At the optB88-vdW//r2SCAN+rVV10 level, MoO2Br2 adsorbed on a full inhibitor layer of bis(dimethylamino)dimethylsilane (bound by SiMe2(NMe2)2 + H* → SiC4H12N* + C2H7N; 2.1 per nm²) on amorphous SiO2 with 4.1 OH per nm² (1.45 nm² cell) (remark: not checked against measurements; one patch of a glass that a learned potential made; the slab has a lower form) shows a molecular adsorption energy (negative if bound) of -0.83 eV.